## Fm-3m LiCl(100) on Pa-3 MgTe2(100)
r2SCAN+rVV10 with HSE06 band edges results
valence offset (film less substrate): -2.18 eV
conduction offset (film less substrate): 3.97 eV

## KrF2(101) on Ta3N5(023)
r2SCAN+rVV10 with HSE06 band edges results
valence offset (film less substrate): -1.73 eV
conduction offset (film less substrate): 0.677 eV

## Fm-3m PbF2(110) on Fm-3m Na2Te(110)
r2SCAN+rVV10 with HSE06 band edges results
valence offset (film less substrate): -2.30 eV
conduction offset (film less substrate): 0.408 eV

## P-3m1 MgCl2(0001) on R-3m LaCuO2(01-12)
r2SCAN+rVV10 with HSE06 band edges results
valence offset (film less substrate): -3.78 eV
conduction offset (film less substrate): -0.593 eV

## F-43m GaAs(100) on R-3m CaCN2(01-12)
r2SCAN+rVV10 with HSE06 band edges results
valence offset (film less substrate): 2.20 eV
conduction offset (film less substrate): -1.35 eV

## ZnTe(110) on ScNbO4(110)
r2SCAN+rVV10 with HSE06 band edges results
valence offset (film less substrate): 3.23 eV
conduction offset (film less substrate): 0.126 eV

## CaF2(111) on Ba2TiSi2O8(100)
r2SCAN+rVV10 with HSE06 band edges results
valence offset (film less substrate): -1.93 eV
conduction offset (film less substrate): 1.70 eV

## KH(110) on orthorhombic CsPbBr3(010)
r2SCAN+rVV10 with HSE06 band edges results
valence offset (film less substrate): -1.10 eV
conduction offset (film less substrate): 1.74 eV

## ZnF2(100) on Ta3N5(001)
r2SCAN+rVV10 with HSE06 band edges results
valence offset (film less substrate): -3.53 eV
conduction offset (film less substrate): 0.389 eV

## tetragonal HfO2(100) on AlInAs2(100) [zincblende (110)]
r2SCAN+rVV10 with HSE06 band edges results
valence offset (film less substrate): -4.03 eV
conduction offset (film less substrate): 0.874 eV

## P63mc InN(0001)A on P21/m V2O5(001)
r2SCAN+rVV10 with HSE06 band edges results
valence offset (film less substrate): 1.04 eV
conduction offset (film less substrate): -1.11 eV

## Ba3V2O8(01-15) on Ba3As2O8(01-15), coincidence cell 2
r2SCAN+rVV10 with HSE06 band edges results
valence offset (film less substrate): 0.208 eV
conduction offset (film less substrate): -0.720 eV

## SrY2O4(001) on Ge(111)
r2SCAN+rVV10 with HSE06 band edges results
valence offset (film less substrate): -3.06 eV
conduction offset (film less substrate): 1.57 eV

## Fm-3m Rb2SnCl6(110) on Pm-3m BaSnO3(110)
r2SCAN+rVV10 with HSE06 band edges results
valence offset (film less substrate): -1.12 eV
conduction offset (film less substrate): 0.0697 eV

## MnO(100) on cubic GaN(110), coincidence cell 2
r2SCAN+rVV10 with HSE06 band edges results
valence offset (film less substrate): 0.0928 eV
conduction offset (film less substrate): 0.0982 eV

## Fm-3m Mg2Ge(111) on F-43m ZnSe(110)
r2SCAN+rVV10 with HSE06 band edges results
valence offset (film less substrate): 1.21 eV
conduction offset (film less substrate): -0.707 eV